Calculated properties

* Ge2SSe, freestanding sheet: PBEsol electron affinity 3.4 eV
* IrAgCd4Al2 (No. 160), under an applied pressure of 20 GPa: LDA density of states within about 0.2 eV of the Fermi level 0.254 states/eV per atom